Relaxed structures from a DFT study of these cases:
- the sublimation Al2(tBu)4(CH5N2)2(s) → Al2(tBu)4(CH5N2)2(g) (CH5N2 has SMILES CN[NH-]); molecular crystal, hypothetical packing copied from the Ga analogue
- the sublimation 1/2 Al2(tBu)4(CH5N2)2(s) → AlC9H23N2(g) (CH5N2 has SMILES CN[NH-]); molecular crystal, hypothetical packing copied from the Ga analogue
- solid Al2(tBu)4(CH5N2)2 (CH5N2 has SMILES CN[NH-]); molecular crystal, hypothetical packing copied from the Ga analogue
- gaseous Al2(tBu)4(CH5N2)2 (CH5N2 has SMILES CN[NH-]); hypothetical packing copied from the Ga analogue
- gaseous AlC9H23N2, the monomer of Al2(tBu)4(CH5N2)2 (CH5N2 has SMILES CN[NH-]); hypothetical packing copied from the Ga analogue

They can include metastable forms, forms that only their symmetry keeps from distorting, and reference structures, such as a clean host or a free molecule. Many lattices were held, and may come from another functional.

The crystal (AlC9H23N2), relaxed in rev-vdW-DF2 with the lattice free:
{"group": "P2_1/c", "cell": {"a": 11.224, "b": 12.28, "c": 17.044, "beta": 102.94}, "sites": [["Al", "4e", 0.0501, 0.0234, 0.4289], ["Al", "4e", 0.4311, 0.5307, 0.5595], ["C", "4e", 0.0034, 0.7245, 0.1594], ["C", "4e", 0.0237, 0.5614, 0.2485], ["C", "4e", 0.0464, 0.6048, 0.1684], ["C", "4e", 0.1055, 0.2163, 0.6415], ["C", "4e", 0.1812, 0.0719, 0.99], ["C", "4e", 0.1848, 0.6045, 0.1751], ["C", "4e", 0.1966, 0.6294, 0.5037], ["C", "4e", 0.211, 0.5139, 0.625], ["C", "4e", 0.2201, 0.6055, 0.8625], ["C", "4e", 0.2249, 0.513, 0.9243], ["C", "4e", 0.2468, 0.5208, 0.5429], ["C", "4e", 0.2876, 0.0858, 0.3952], ["C", "4e", 0.3075, 0.5516, 0.0037], ["C", "4e", 0.3408, 0.1099, 0.8372], ["C", "4e", 0.4504, 0.2436, 0.1051], ["C", "4e", 0.4749, 0.7156, 0.6727], ["C", "4e", 0.4772, 0.1004, 0.8377], ["C", "4e", 0.4882, 0.0302, 0.7647], ["H", "4e", 0.0202, 0.737, 0.6043], ["H", "4e", 0.0361, 0.2201, 0.1183], ["H", "4e", 0.0369, 0.6639, 0.99], ["H", "4e", 0.0541, 0.0237, 0.7606], ["H", "4e", 0.0551, 0.7265, 0.7107], ["H", "4e", 0.0699, 0.1638, 0.6834], ["H", "4e", 0.0732, 0.0658, 0.2482], ["H", "4e", 0.0762, 0.611, 0.2992], ["H", "4e", 0.0835, 0.0745, 0.993], ["H", "4e", 0.0946, 0.2344, 0.3415], ["H", "4e", 0.0962, 0.6341, 0.4981], ["H", "4e", 0.1099, 0.5132, 0.6161], ["H", "4e", 0.1672, 0.5839, 0.8019], ["H", "4e", 0.1759, 0.1992, 0.5421], ["H", "4e", 0.1804, 0.6812, 0.8809], ["H", "4e", 0.1834, 0.0616, 0.9262], ["H", "4e", 0.1888, 0.2435, 0.1755], ["H", "4e", 0.2099, 0.6454, 0.1236], ["H", "4e", 0.212, 0.639, 0.4422], ["H", "4e", 0.2219, 0.1523, 0.0087], ["H", "4e", 0.2236, 0.5218, 0.179], ["H", "4e", 0.2315, 0.65, 0.2299], ["H", "4e", 0.2374, 0.7005, 0.5396], ["H", "4e", 0.2394, 0.115, 0.3353], ["H", "4e", 0.2449, 0.5836, 0.6644], ["H", "4e", 0.2453, 0.0609, 0.1585], ["H", "4e", 0.2763, 0.6299, 0.0237], ["H", "4e", 0.2909, 0.1479, 0.7802], ["H", "4e", 0.2968, 0.1558, 0.4369], ["H", "4e", 0.2975, 0.0295, 0.8401], ["H", "4e", 0.3126, 0.007, 0.5533], ["H", "4e", 0.3141, 0.6257, 0.8562], ["H", "4e", 0.3248, 0.1601, 0.8873], ["H", "4e", 0.3795, 0.7158, 0.6797], ["H", "4e", 0.3817, 0.0634, 0.3901], ["H", "4e", 0.3858, 0.191, 0.128], ["H", "4e", 0.3949, 0.6042, 0.4164], ["H", "4e", 0.4022, 0.5647, 0.9955], ["H", "4e", 0.4122, 0.1735, 0.597], ["H", "4e", 0.418, 0.5266, 0.7448], ["H", "4e", 0.4292, 0.0639, 0.7088], ["H", "4e", 0.4568, 0.5543, 0.2696], ["H", "4e", 0.4628, 0.7463, 0.3483], ["H", "4e", 0.4687, 0.2449, 0.2729], ["H", "4e", 0.4797, 0.7299, 0.1219], ["H", "4e", 0.4814, 0.7438, 0.9954], ["N", "4e", 0.0273, 0.1024, 0.5273], ["N", "4e", 0.1368, 0.1498, 0.5781], ["N", "4e", 0.4654, 0.2025, 0.0278], ["N", "4e", 0.473, 0.5976, 0.4622]]}

A free molecule (2 Al, 18 C, 46 H and 4 N atoms), relaxed in rev-vdW-DF2:
70
pbc="F F F"
H -1.05 -2.65 -1.317
H 1.05 2.65 1.317
H -3.264 -2.224 -0.28
H -3.254 -2.369 -2.072
H -3.311 -0.758 -1.309
H 3.264 2.224 0.28
H 3.254 2.369 2.072
H 3.311 0.758 1.309
H -0.976 3.877 -0.618
H 0.204 3.16 -1.749
H -1.205 4.038 -2.373
H -3.419 2.976 -0.589
H -3.855 1.554 -1.565
H -3.461 3.092 -2.362
H -1.9 2.087 -3.793
H -0.446 1.23 -3.246
H -2.027 0.442 -3.115
H -0.369 0.864 3.064
H -1.506 -0.486 2.798
H -1.971 0.856 3.857
H -2.465 3.488 1.277
H -0.978 3.227 2.221
H -2.563 3.069 3.002
H -4.037 1.112 2.608
H -3.621 -0.163 1.446
H -4.09 1.452 0.864
H 0.976 -3.877 0.618
H -0.204 -3.16 1.749
H 1.205 -4.038 2.373
H 3.419 -2.976 0.589
H 3.855 -1.554 1.565
H 3.461 -3.092 2.362
H 1.9 -2.087 3.793
H 0.446 -1.23 3.246
H 2.027 -0.442 3.115
H 0.369 -0.864 -3.064
H 1.506 0.486 -2.798
H 1.971 -0.856 -3.857
H 2.465 -3.488 -1.277
H 0.978 -3.227 -2.221
H 2.563 -3.069 -3.002
H 4.037 -1.112 -2.608
H 3.621 0.163 -1.446
H 4.09 -1.452 -0.864
H -1.276 -1.452 0.722
H 1.276 1.452 -0.722
N -1.435 -1.7 -1.295
N 1.435 1.7 1.295
C -2.889 -1.772 -1.224
C 2.889 1.772 1.224
C -0.873 3.34 -1.577
C -3.185 2.429 -1.515
C -1.504 1.406 -3.011
C -1.429 0.61 2.919
C -2.009 2.864 2.062
C -3.524 0.92 1.643
C 0.873 -3.34 1.577
C 3.185 -2.429 1.515
C 1.504 -1.406 3.011
C 1.429 -0.61 -2.919
C 2.009 -2.864 -2.062
C 3.524 -0.92 -1.643
C -1.7 2.038 -1.626
C -2.051 1.361 1.734
C 1.7 -2.038 1.626
C 2.051 -1.361 -1.734
N -0.885 -1.019 -0.137
N 0.885 1.019 0.137
Al -1.115 0.955 -0.011
Al 1.115 -0.955 0.011

A free molecule (1 Al, 9 C, 23 H and 2 N atoms), relaxed in rev-vdW-DF2:
35
pbc="F F F"
H 0.713 -1.599 -2.103
H 0.221 0.239 -3.563
H -0.974 -1.938 -3.844
H -1.863 -0.466 -4.369
H -2.22 -1.214 -2.783
H 0.807 2.902 -0.191
H -0.204 2.494 -1.607
H -0.81 3.621 -0.365
H 0.107 2.052 2.165
H -1.387 1.101 2.353
H -1.476 2.819 1.901
H -2.892 2.261 -0.09
H -2.33 1.101 -1.325
H -2.831 0.525 0.291
H 2.571 -2.119 -0.325
H 1.14 -3.093 0.1
H 2.513 -2.986 1.227
H 2.017 0.586 2.285
H 3.091 0.053 0.967
H 3.014 -0.872 2.484
H 1.012 -2.248 3.085
H -0.415 -2.333 2.026
H -0.053 -0.833 2.919
N 0.247 -0.732 -1.804
N -0.455 -0.089 -2.866
Al 0.192 -0.126 -0.111
C -1.42 -0.978 -3.501
C -0.225 2.691 -0.524
C -0.9 1.884 1.748
C -2.306 1.332 -0.249
C 1.903 -2.406 0.504
C 2.404 -0.3 1.755
C 0.401 -1.669 2.362
C -0.864 1.526 0.255
C 1.276 -1.185 1.193

A free molecule (1 Al, 9 C, 23 H and 2 N atoms), relaxed in rev-vdW-DF2:
35
pbc="F F F"
H 1.561 -1.006 2.495
H 0.484 -2.503 1.165
H -0.767 -2.664 3.262
H -1.781 -2.936 1.798
H -1.805 -1.351 2.635
H -2.466 2.44 -1.059
H -1.022 1.771 -1.851
H -2.35 0.691 -1.366
H 0.435 2.926 -0.054
H 0.105 2.635 1.676
H -1.05 3.562 0.689
H -2.912 2.078 1.381
H -2.857 0.317 1.134
H -1.825 1.076 2.378
H -0.27 -0.438 -2.694
H -0.042 -2.07 -2.022
H 1.116 -1.426 -3.211
H 2.752 1.122 -0.98
H 1.386 1.459 -2.072
H 2.72 0.413 -2.612
H 1.951 -2.568 -0.481
H 3.068 -1.261 -0.002
H 3.054 -1.869 -1.677
N 0.714 -0.626 2.069
N -0.098 -1.715 1.475
Al 0.226 -0.067 0.372
C -1.175 -2.2 2.349
C -1.768 1.578 -1.063
C -0.359 2.694 0.677
C -2.234 1.199 1.362
C 0.488 -1.154 -2.337
C 2.086 0.675 -1.739
C 2.407 -1.617 -0.811
C -1.125 1.404 0.32
C 1.355 -0.571 -1.208
